{"formula": "hydroxylated α-Al2O3(0001), with 15.3 bridging OH per nm²", "case": "reaction O-H* + Si(NMe2)4 → O-Si(NMe2)3* + HNMe2 (first ligand exchange), 1.37 nm² cell", "xc": "r²SCAN+rVV10", "TS partial charge on the reacting H atom (Hirshfeld partitioning) [e]": 0.09, "TS partial charge on the reacting Si atom (Hirshfeld partitioning) [e]": 0.53, "TS partial charge on the reacting N atom (Hirshfeld partitioning) [e]": -0.05, "highest occupied orbital energy E_HOMO of the reacted slab (vacuum level at zero, any gaseous product desorbed) [eV]": -4.61, "slab LUMO energy relative to vacuum after the reaction step (any gaseous product removed) [eV]": -0.64}
{"formula": "α-cristobalite SiO2(101) surface with 4.9 single silanol groups/nm²", "case": "reaction Ga-O-H* + GaMe3 → Ga-O-GaMe2* + CH4 (next cycle's ligand exchange; following O-H* + GaMe3 → O-GaMe2* + CH4 and then O-GaMe2* + H2O → O-GaMe(OH)* + CH4 and then O-GaMe(OH)* + H2O → O-Ga(OH)2* + CH4; the grafted Ga is bonded to one O and one OH of the surface), 1.63 nm² cell", "xc": "r²SCAN+rVV10", "remark": "the starting surface has a lower form", "TS partial charge on the reacting H atom (Hirshfeld partitioning) [e]": 0.06, "TS partial charge on the reacting Ga atom (Hirshfeld partitioning) [e]": 0.45, "TS partial charge on the reacting C atom (Hirshfeld partitioning) [e]": -0.21, "highest occupied orbital energy E_HOMO of the reacted slab (vacuum level at zero, any gaseous product desorbed) [eV]": -6.75, "slab LUMO energy relative to vacuum after the reaction step (any gaseous product removed) [eV]": -1.58}